r²SCAN-D4/SMD//B3LYP-D4 run on aqueous cleavage of the B-O bond of B(OH)2-OSi(OH)3 (a cluster model of borosilicate glass) by water (helped by H2PO4⁻), 3 additional explicit water molecules, 1 M etchant, associative mechanism (remark: this method missed its lab check) finished: largest free energy barrier at 25 °C measured from the reactants or any preceding minimum = 19.3 kJ/mol, log10 k (Eyring, per bond, k in s⁻¹, 25 °C, 1 M etchant) = 9.4
PBE0-D3(BJ)/SMD//B3LYP-D4 run on F⁻-assisted hydrolysis of the Si–O bond in Si(OH)2F-OSi(OH)3 (SiO2 cluster model) in aqueous solution, 3 additional explicit water molecules, 1 M etchant, associative mechanism (remark: this method missed its lab check) finished: largest free energy barrier at 25 °C measured from the reactants or any preceding minimum = 66.4 kJ/mol, log10 k (Eyring, per bond, k in s⁻¹, 25 °C, 1 M etchant) = 1.2
ωB97M-V/SMD//B3LYP-D4 run on the aqueous cleavage of the B-O bond of [B(OH)2(OOH)-OH]⁻ by H2O2 (keeping its O-O bond), 3 further explicit waters, etchant at 1 mol/L, an alternative to the lowest path found, dissociative path (remark: this method missed its lab check) finished: largest free energy barrier at 25 °C measured from the reactants or any preceding minimum = 68.4 kJ/mol
ωB97M-V/SMD//B3LYP-D4 run on Zr silicate Zr-O scission by HF with H3O⁺ (aqueous, cluster model Zr(OH)3-OSi(OH)3), pathway with the new ligand coordinating to the metal first, 3 additional explicit waters, preformed etchant complex at 1 mol/L (remark: this method missed its lab check; the metal has fewer neighbors than in many solids, so may react far more easily than its film; the metal may hold too few waters; ωB97M-V's barriers on metals are below measured ones; forms with a further bridge, which can be much lower, were left out) finished: largest free energy barrier at 25 °C measured from the reactants or any preceding minimum = 66.1 kJ/mol, log₁₀(k_TST/s⁻¹) per bond (25 °C, [preassociated etchant] = 1 M) = 1.2
r²SCAN-D4/SMD//B3LYP-D4 run on H3O⁺-mediated Zr–O bond hydrolysis in ZrF3–OZr(OH)3 (ZrO2 cluster model) in aqueous solution, hydrolysis in 1 M etchant with 3 extra explicit solvent waters (remark: this method missed its lab check; the metal has fewer neighbors than in many solids, so may react far more easily than its film; the metal may hold too few waters; ωB97M-V's barriers on metals are below measured ones; forms with a further bridge, which can be much lower, were left out) finished: largest free energy barrier at 25 °C measured from the reactants or any preceding minimum = 50.4 kJ/mol, log10 k (Eyring, per bond, k in s⁻¹, 25 °C, 1 M etchant) = 4.0
ωB97M-V/SMD//B3LYP-D4 run on aqueous cleavage of the Si-Si bond of SiH3-SiH3 (a cluster model of silicon) by water (helped by F⁻), 3 additional explicit water molecules, 1 M etchant, associative pathway, not the lowest path found (remark: this method missed its lab check) finished: largest free energy barrier at 25 °C measured from the reactants or any preceding minimum = 104.3 kJ/mol
ωB97M-V/SMD//B3LYP-D4 run on the aqueous cleavage of the Si-O bond of Si(OH)3-OGa(OH)2(H2O) (a cluster model of a silicate of Ga) by water (helped by H3PO4), 3 further explicit waters, etchant at 1 mol/L, an alternative to the lowest path found, associative path (remark: this method missed its lab check; the metal has fewer neighbors than in many solids, so may react far more easily than its film; the metal may hold too few waters; forms with a further bridge, which can be much lower, were left out) finished: largest free energy barrier at 25 °C measured from the reactants or any preceding minimum = 81.0 kJ/mol
r²SCAN-D4/SMD//B3LYP-D4 run on F⁻-induced Ti–O bond scission in the TiO2 model cluster Ti(OH)3-OTi(OH)3 in water, +3 explicit H₂O, c(etchant) = 1 mol/L, metal first coordinates the entering group, alternative to the most favorable path found (remark: this method missed its lab check; the metal has fewer neighbors than in many solids, so may react far more easily than its film; the metal may hold too few waters; ωB97M-V's barriers on metals are below measured ones; forms with a further bridge, which can be much lower, were left out) finished: largest free energy barrier at 25 °C measured from the reactants or any preceding minimum = 46.8 kJ/mol
LC-ωPBE-D3(BJ)/SMD//B3LYP-D4 run on aqueous Ge–Si oxidation reaction between H2O2 and the Ge(GeH3)(SiH3)(OH)–SiH3 molecular cluster model of SiGe, 1 M etchant, +3 explicit H2O, multi-step oxidation (remark: this method missed its lab check; ωB97M-V's barriers for Ge and SiGe are far above those from measured etch rates) finished: largest free energy barrier at 25 °C measured from the reactants or any preceding minimum = 115.6 kJ/mol, log10 k (Eyring, per bond, k in s⁻¹, 25 °C, 1 M etchant) = -7.5
PBE0-D3(BJ)/SMD//B3LYP-D4 run on oxidation of the Ge–H bond in the Ge cluster model GeH(GeH3)(OH)-H by H2O2 in aqueous solution, 3 extra explicit waters, c(etchant) = 1 mol/L, oxidation in one step (remark: this method missed its lab check; B3LYP-D4 and ωB97M-V disagree, so the saddle may be misplaced; ωB97M-V's barriers for Ge and SiGe are far above those from measured etch rates) finished: largest free energy barrier at 25 °C measured from the reactants or any preceding minimum = 123.4 kJ/mol, log10 k (Eyring, per bond, k in s⁻¹, 25 °C, 1 M etchant) = -8.8
LC-ωPBE-D3(BJ)/SMD//B3LYP-D4 run on cleavage of the Si–C bond by HF in water for the Si(NH2)3-CH2SiH3 cluster model of SiCN, 3 additional explicit water molecules, 1 M etchant, associative mechanism (remark: this method missed its lab check; probably overstates the barrier, as another protonated group would leave first) finished: largest free energy barrier at 25 °C measured from the reactants or any preceding on- or off-pathway minimum = 139.9 kJ/mol, log10 k (Eyring, per bond, k in s⁻¹, 25 °C, 1 M etchant) = -11.7
PBE0-D3(BJ)/SMD//B3LYP-D4 run on cleavage of the Si–Br bond in Si(SiH3)3–Br (a cluster model of halogen-etched silicon) by HF in aqueous solution, 1 further explicit water, etchant at 1 mol/L, associative path (remark: this method missed its lab check; rough, as its top isn't a saddle) finished: largest free energy barrier at 25 °C measured from the reactants or any preceding minimum = 96.2 kJ/mol, log10 k (Eyring, per bond, k in s⁻¹, 25 °C, 1 M etchant) = -4.1
PBE0-D3(BJ)/SMD//B3LYP-D4 run on aqueous Si(OH)F2-H + OH⁻ reaction (Si-H bond broken), 3 additional explicit water molecules, 1 M etchant, associative mechanism (remark: this method missed its lab check) finished: largest free energy barrier at 25 °C measured from the reactants or any preceding minimum = 63.2 kJ/mol, log10 k (Eyring, per bond, k in s⁻¹, 25 °C, 1 M etchant) = 1.7
r²SCAN-D4/SMD//B3LYP-D4 run on cleavage of the Ge–O bond of Ge(OH)3-OH by F⁻ in water, 3 additional explicit water molecules, 1 M etchant, associative mechanism (remark: this method missed its lab check) finished: largest free energy barrier at 25 °C measured from the reactants or any preceding minimum = 52.1 kJ/mol, log10 k (Eyring, per bond, k in s⁻¹, 25 °C, 1 M etchant) = 3.7
PBE0-D3(BJ)/SMD//B3LYP-D4 run on Si-H bond oxidation by aqueous peracetic acid (Si cluster model Si(SiH3)(OH)2-H), 1 M etchant, +3 explicit H2O, multi-step oxidation (remark: this method missed its lab check) finished: largest free energy barrier at 25 °C measured from the reactants or any preceding minimum = 84.0 kJ/mol, log10 k (Eyring, per bond, k in s⁻¹, 25 °C, 1 M etchant) = -1.9
r²SCAN-D4/SMD//B3LYP-D4 run on the aqueous cleavage of the Ge-Si bond of GeF3-SiH3 (a cluster model of SiGe) by OH⁻, 3 further explicit waters, etchant at 1 mol/L, associative path (remark: this method missed its lab check; ωB97M-V's barriers for Ge and SiGe are far above those from measured etch rates) finished: largest free energy barrier at 25 °C measured from the reactants or any preceding minimum = 140.8 kJ/mol, log10 k (Eyring, per bond, k in s⁻¹, 25 °C, 1 M etchant) = -11.9